DFT results

[HSE06] MgO, substitutional Nb impurity at the Mg site (NbMg), charge +2, spin 1/2, about D4h symmetry, nucleus: Mg with 6 O at 2.05 to 2.15 Å, 3.04 Å from the atom with the most spin, mean of 4 alike (remark: the isotropic part lacks core polarization): smallest-magnitude principal value of the ²⁵Mg hyperfine tensor = -0.75 MHz, magnesium-25 hyperfine interaction along the principal axis of second-strongest coupling = -0.77 MHz, ²⁵Mg HFC principal component Aii (largest in magnitude) = -1.21 MHz
[HSE06] wurtzite AlN (P63mc), Ga on Al's site next to Mg on Al's site, charge 0, spin 1/2, about Cs symmetry, nucleus: Mg with 4 N at 1.99 to 2.24 Å, part of the defect, 2.24 Å from the atom with the most spin (remark: the isotropic part lacks core polarization): smallest-magnitude principal value of the ²⁵Mg hyperfine tensor = 5.23 MHz, magnesium-25 hyperfine interaction along the principal axis of second-strongest coupling = 10.6 MHz, ²⁵Mg HFC principal component Aii (largest in magnitude) = 10.6 MHz
[HSE06] cubic diamond (C), complex of substitutional Mg and a monovacancy (MgC–VC), charge -1, spin 3/2, about C2h symmetry, nucleus: Mg with 6 C at 2.06 to 2.09 Å, part of the defect, 2.08 Å from the atom with the most spin (remark: the ground state is unsure; the isotropic part lacks core polarization): smallest-magnitude principal value of the ²⁵Mg hyperfine tensor = 5.83 MHz, magnesium-25 hyperfine interaction along the principal axis of second-strongest coupling = 11.4 MHz, ²⁵Mg HFC principal component Aii (largest in magnitude) = 11.9 MHz